crystal & case & functional & remark & 0 K thermochemical threshold energy [eV] \\
\hline
the gas-phase dissociative ionization e⁻ + CMe4 → tBu + CH3⁺ + 2 e⁻ & parent molecule: neopentane & CCSD(T)//ωB97X-D3(BJ) & - & 13.51 \\
ion-pair production in the gas phase (e + TaCl$_{4}$(OCH$_{2}$CF$_{3}$) → TaCl$_{4}$⁺ + OCH$_{2}$CF$_{3}$⁻ + e) & - & B2GP-PLYP-D3(BJ)//ωB97X-D3(BJ) & not checked against measurements & 8.76 \\
Cl⁻ production by DEA to gas-phase MoSCl with MoS as the neutral fragment & - & PBE0-D3(BJ)//ωB97X-D3(BJ) & not checked against measurements & 0.85 \\
e + HNO$_{3}$ → OH + NO$_{2}$+ + 2e (dissociative ionization, gas phase) & parent molecule: nitric acid & B2GP-PLYP-D3(BJ)//ωB97X-D3(BJ) & this method's mean absolute error is over its lab check's limit & 11.43 \\
fragmentation of an isolated Ir(CO)$_{2}$ molecule into Ir(CO)⁻ and CO upon electron attachment & - & r2SCAN-D4//ωB97X-D3(BJ) & not checked against measurements; includes a large, rough spin-orbit shift & 0.98 \\
F⁻ production by DEA to gas-phase HCOF with HCO as the neutral fragment & - & ωB97M-V//ωB97X-D3(BJ) & not checked against measurements & 1.82 \\
electron-induced dipolar dissociation of gaseous RuO$_{3}$F$_{2}$ into O⁻ and RuO$_{2}$F$_{2}$⁺ & - & PBE0-D3(BJ)//ωB97X-D3(BJ) & not checked against measurements & 11.33 \\
the gas-phase dissociative ionization e⁻ + BiOCl → BiCl + O⁺ + 2 e⁻ & - & ωB97M-V//ωB97X-D3(BJ) & not checked against measurements & 17.05 \\
gas-phase electron-impact dissociative ionization SeO$_{2}$F + e⁻ → O⁺ + SeOF + 2e⁻ & - & ωB97M-V//ωB97X-D3(BJ) & not checked against measurements & 16.15 \\
the gas-phase ion-pair formation e⁻ + InMePh → InPh⁺ + CH3⁻ + e⁻ & - & B2GP-PLYP-D3(BJ)//ωB97X-D3(BJ) & not checked against measurements & 8.30 \\
the gas-phase dissociative electron attachment e⁻ + GaMe(iPr) → GaMe + iPr⁻ & - & B2GP-PLYP-D3(BJ)//ωB97X-D3(BJ) & not checked against measurements & 1.38 \\
gas-phase dissociative electron attachment e⁻ + Ta(NEt)H3 → TaH3 + NEt⁻ & - & r2SCAN-D4//ωB97X-D3(BJ) & not checked against measurements & 6.14 \\